Calculated properties

compound & space group & system & theory & remark & formation energy [eV] \\
\hline
AlBrI2 & Cm & neutral Al interstitial, 36-atom cell, from the pure elements & LDA & doubtful: it includes the strain energy of another functional's geometry & 2.03 \\
CdZn5S5Se & Cm & neutral S vacancy (site 1 of 5), 36-atom cell, from the pure elements & GGA-PBEsol & - & 2.98 \\
Pt$_{3}$Se$_{4}$Te$_{2}$ & - & neutral selenium vacancy (V$_{\mathrm{Se}}$) (site 1 of 4) in a sheet, 27-atom cell, from the pure elements & GGA-PBEsol & - & 2.04 \\
rhombohedral Al$_{4}$LaPd$_{2}$Ru & R$\bar{3}$m, no. 166 & neutral nitrogen interstitial (N$_{\mathrm{i}}$), 32-atom cell, from the pure elements & MACE-MPA-0 (machine-learned potential) & - & -1.65 \\
SnGe11 & Pm & neutral Ge vacancy (site 4 of 11), 24-atom cell, Sn-rich & HSE & doubtful: it includes the strain energy of another functional's geometry & 1.99 \\
tetragonal In$_{5}$Ir & I4/mcm, no. 140 & neutral iridium vacancy (V$_{\mathrm{Ir}}$), 24-atom cell, Ir-rich & MACE-MPA-0 (machine-learned potential) & - & 1.05 \\
tetragonal InPd$_{6}$Ti & P4/mmm, no. 123 & neutral palladium vacancy (V$_{\mathrm{Pd}}$) (next to 2 In, 8 Pd and 2 Ti), 32-atom cell, from the pure elements & r²SCAN & - & 1.69 \\
orthorhombic Ga$_{2}$Sc$_{5}$Si & Fmmm, no. 69 & neutral gallium-on-scandium antisite defect (Ga$_{\mathrm{Sc}}$) (14-fold site), 32-atom cell, from the pure elements & HSE & doubtful: it includes the strain energy of another functional's geometry & 0.13 \\
tetragonal Be$_{12}$Fe & I4/mmm, no. 139 & neutral iron vacancy (V$_{\mathrm{Fe}}$), 52-atom cell, Be-rich & GGA-PBEsol & - & 2.53 \\
rhombohedral Mo$_{2}$SSe$_{2}$Te & R3m, no. 160 & neutral molybdenum-on-tellurium antisite defect (Mo$_{\mathrm{Te}}$), 24-atom cell, from the pure elements & rVV10 & - & 3.59 \\
hexagonal Bi$_{3}$O$_{7}$Si & P6$_{3}$, no. 173 & neutral silicon vacancy (V$_{\mathrm{Si}}$), 44-atom cell, from the pure elements & r²SCAN & - & 10.20 \\
monoclinic CdMg$_{2}$O$_{4}$Zn & Cm, no. 8 & neutral oxygen vacancy (V$_{\mathrm{O}}$) (next to 2 Cd, 1 Mg and 1 Zn), 32-atom cell, from the pure elements & HSE & doubtful: it includes the strain energy of another functional's geometry & 3.00 \\
monoclinic C$_{5}$Ta$_{2}$WZr$_{2}$ & C2/m, no. 12 & neutral zirconium vacancy (V$_{\mathrm{Zr}}$), 30-atom cell, from the pure elements & PET-MAD-S 1.6 (machine-learned potential) & - & 5.58 \\
monoclinic CoF$_{5}$Mg & C2/c, no. 15 & neutral cobalt vacancy (V$_{\mathrm{Co}}$), 28-atom cell, from the pure elements & r²SCAN & not the ground state & 10.20 \\
tetragonal Ca$_{3}$SrZn$_{2}$ & P4mm, no. 99 & neutral strontium vacancy (V$_{\mathrm{Sr}}$), 24-atom cell, from the pure elements & PBEsol+D3(BJ) & doubtful: it includes the strain energy of another functional's geometry & 1.96 \\
VMoPt14 & P4/mmm & neutral Pt vacancy (site 1 of 5), 32-atom cell, from the pure elements & MACE-MPA-0 (machine-learned potential) & - & 0.74 \\
tetragonal AuTa$_{3}$ & P4/mmm, no. 123 & neutral tantalum-on-gold antisite defect (Ta$_{\mathrm{Au}}$), 32-atom cell, Ta-rich & MACE-MPA-0 (machine-learned potential) & - & -0.03 \\
tetragonal MnPd$_{14}$W & P4/mmm, no. 123 & neutral tungsten-on-palladium antisite defect (W$_{\mathrm{Pd}}$) (site 3 of 5), 32-atom cell, from the pure elements & r2SCAN+rVV10 & - & -0.19 \\
MgRh$_2$NiN (magnesium rhodium nickel nitride) & P4/mmm, tetragonal & neutral point defect V$_{Mg}$, 30-atom host supercell, chemical potentials taken from the elemental phases & GGA-PBEsol & - & 2.66 \\
cubic AlCrFeHf & F$\bar{4}$3m, no. 216 & neutral aluminum-on-hafnium antisite defect (Al$_{\mathrm{Hf}}$), 32-atom cell, from the pure elements & r²SCAN & doubtful & 0.69 \\
Ga8Te3Se5 & Pm & neutral Te interstitial, 32-atom cell, from the pure elements & HSE06+D3(BJ) & doubtful: it includes the strain energy of another functional's geometry & 1.70 \\
Ta2Nb3C2N3 & P3m1 & neutral C interstitial, 40-atom cell, from the pure elements & r2SCAN-L & doubtful: it includes the strain energy of another functional's geometry & 1.04 \\
tetragonal PdRuZr$_{4}$ & P4/mmm, no. 123 & neutral zirconium vacancy (V$_{\mathrm{Zr}}$) (13-fold site), 24-atom cell, from the pure elements & MS2 & doubtful: it includes the strain energy of another functional's geometry & 4.10 \\
triclinic Cd$_{2}$SSe & P$\bar{1}$, no. 2 & neutral selenium vacancy (V$_{\mathrm{Se}}$) (site 2 of 2), 36-atom cell, from the pure elements & SG4 & doubtful: it includes the strain energy of another functional's geometry & 1.55 \\